K2LaIrO6 (Fm-3m) | r2SCAN | DOS at the Fermi level: 0.509 per eV per atom
La2O2Cl (P4/nmm) | r2SCAN+rVV10 | DOS at the Fermi level: 0.232 per eV per atom
silicon diphosphide (P-42m, #111) | r2SCAN+rVV10 | DOS at the Fermi level: 0.156 per eV per atom
TaV4P5 (P-6m2, #187) | r2SCAN | DOS at the Fermi level: 0.388 per eV per atom
LuRe2OsSi2 (Amm2) | PBEsol | DOS at the Fermi level: 0.45 per eV per atom
LiRe2O6 (P42/mnm, #136) | r2SCAN | DOS at the Fermi level: 0.359 per eV per atom
Co9H (I4/mmm, #139) | r2SCAN | DOS at the Fermi level: 0.64 per eV per atom
LiV2Cl6 (Pnnm) | r2SCAN | DOS at the Fermi level: 0.319 per eV per atom
Ta6Ni7Ir2Pt5 (Cm) | r2SCAN | DOS at the Fermi level: 0.40 per eV per atom
Sc3OsC4 (Immm, #71) | r2SCAN | DOS at the Fermi level: 0.29 per eV per atom
MnCo2P (Fm-3m, #225) | r2SCAN | DOS at the Fermi level: 0.231 per eV per atom